First-principles data

- α-aluminum(III) oxide, nearest-neighbor Ca_Al–Si_Al pair, charge state -2: r2SCAN (remark: such values missed their lab check) initial-state O 1s core-level binding energy shift relative to the pristine crystal for an atom 3.0 Å from the defect center -1.91 eV, initial-state O 1s core-level binding energy shift relative to the pristine crystal for an atom 3.2 Å from the defect center -1.13 eV, initial-state O 1s BE shift vs. pristine bulk (one atom at 3.4 Å from the defect center, lower-valued of 2 distinct environments there) -1.72 eV, initial-state O 1s core-level binding energy shift relative to the pristine crystal for an atom 3.4 Å from the defect center (higher value of 2 inequivalent site types at that distance) -0.76 eV, initial-state O 1s core-level binding energy shift relative to the pristine crystal for an atom 3.7 Å from the defect center -1.35 eV, initial-state O 1s core-level binding energy shift relative to the pristine crystal for an atom 4.0 Å from the defect center -1.25 eV
- monoclinic zirconium(IV) oxide (space group P2_1/c, monoclinic), nearest-neighbor Al_Zr–N_O pair, charge +3, spin 1/2, on the O site with 3 Zr at a mean 2.09 Å, about C1 symmetry, nucleus: Al with 4 O at 1.81 to 1.89 Å and 1 N at 1.92 Å, part of the defect, 1.92 Å from the atom with the most spin: r²SCAN on HSE06 geometries ²⁷Al nuclear quadrupole coupling constant (NQCC) 10.6 MHz, spin density integrated over the atom's Voronoi cell 0.010 electrons
- AlH3(N(CH3)3) adsorbed on Al/Co-terminated CoAl(110) precovered with 6.6 Cl per nm², lateral cell area: 0.91 nm²: optB88-vdW//rev-vdW-DF2 (remark: the same calculation in rev-vdW-DF2 missed its lab check on clean surfaces; the layer rearranges into a higher form than its reference, and a lower one may exist; it may split as it lands) change in adsorbate binding energy from the clean surface (positive = weakened, negative = strengthened) 0.56 eV
- Zr2Al2O7 (amorphous), reaction Al-O + H2 → Al-H + H-O of one molecule with one Al-O bond, at a representative 2.08 Å Al–O bond, attacked Al coordinated by 5 O, leaving O by 2 Al and 2 Zr at 91°, 94° and 109° to the bond: r²SCAN+rVV10 (remark: this method missed its lab check on reaction energies; a learned potential made the glass; other bonds change too; the search is unsure in glasses with a metal) Δ_rG at 25 °C and gas partial pressures of 1 bar each 1.85 eV, Δ_rG at 400 °C and gas partial pressures of 1 bar each 2.36 eV, Δ_rG at 900 °C and gas partial pressures of 1 bar each 3.05 eV
- wurtzite gallium mononitride (space group P6_3mc, hexagonal), nearest-neighbor As_N–Ca_Ga pair, global-minimum configuration found for each charge state: r2SCAN (remark: not checked against measurements) lowest eigenvalue of the elastic dipole tensor in charge state +1, with the Fermi level at the VBM (positive for lattice expansion) 21.4 eV, intermediate principal value of the elastic dipole tensor (positive = expansive) for charge state +1, Fermi level at the VBM 34.0 eV, maximum eigenvalue of the elastic dipole tensor P_ij for q = +1 and E_F = E_VBM (positive = expansive) 41.0 eV
- clean In0.5Ga0.5As(110) surface, surface As atom (bonded to Ga and As, and to Cl of the adsorbate; 0.1 Å above the adsorbate-free surface's top heavy atom) beside reacted ClF3 (split into Cl (on As and In), F (on Ga), F (on In) and F (on Ga and In)), areal coverage of 0.69 per square nanometer: PBEsol ΔSCF on r²SCAN+rVV10 geometries (remark: its lab check passed, but had no case like this; the alloy is an ordered stand-in; other products may be lower; less sure, as electrons probably drifted into a level that the hole pulls down) binding energy offset of the arsenic 3d5/2 photoemission peak from the substrate's own peak 1.25 eV
- bare Ta(110), surface Ta atom (bonded to H and 10 Ta, and to C of the adsorbate; level with the adsorbate-free surface's top heavy atom; one of 2 alike) beside intact adsorbed aniline, coverage 0.81 per nm²: r²SCAN on r²SCAN+rVV10 geometries Bader atomic charge q(Ta) in the electronic ground state 0.08 e, Ta Bader charge (core-hole state, incl. hole charge) -0.63 e
- α-cristobalite SiO2(101) with 4.9 single silanols per nm², band of the O-H stretch of weakly hydrogen-bonded OH bonded to Si (mixed with the O-H stretch of weakly hydrogen-bonded OH bonded to Hf and Si; one mode per cell) at the reacting site after the step O-HfBr3* + H → O-HfBr2* + HBr (earlier: HfBr4 binds at O-H and loses Br as HBr), 1.6 nm² cell: r²SCAN+rVV10 (remark: such values missed their lab check in r2SCAN+rVV10; the product may have lower forms) harmonic frequency 3573 cm⁻¹, harmonic frequency with H replaced by D 2603 cm⁻¹
- gas-phase dissociative ionization e⁻ + ZnMePh → ZnPh + CH3⁺ + 2 e⁻: CCSD(T)//ωB97X-D3(BJ) (remark: not checked against measurements) thermodynamic threshold (T = 0 K) 13.03 eV
- TiSi (space group Pnma), K on Ti's site, rich limits set by the pure elements or spontaneous vacancies, ignoring other compounds: optB86b-vdW on r²SCAN geometries (remark: not checked against measurements) heat of solution of bulk potassium at the Ti-rich limit 5.70 eV, heat of solution of bulk potassium at the Si-rich limit 4.15 eV
- Ir2Si-terminated MnP-type IrSi(101) / 7.3 O atoms per nm² / Ir2Si-terminated MnP-type IrSi(101) junction, stacking from bottom to top, close-packed rows parallel, leads aligned: r2SCAN (remark: an idealized interface; a lower structure may exist) average Bader charge per O atom in the interlayer -1.70 e, shortest O-Si contact 1.59 Å, shortest O-Ir contact 3.04 Å
- the reaction Co(Me-amd)2* → Co(CH3NC(CH2)NCH3)(Me-amd)* + H* on Si-terminated CoSi2(111) precovered with 6.1 I per nm², 1.49 nm² cell, Me-amd: N,N'-dimethylacetamidinate: RPBE//rev-vdW-DF2 (remark: an adsorbed state may be short-lived; the surface itself rearranges; the search may have missed a lower arrangement of the layer; the reactant is unbound in this method, so this means little) E_a from the adsorbed reactant 2.50 eV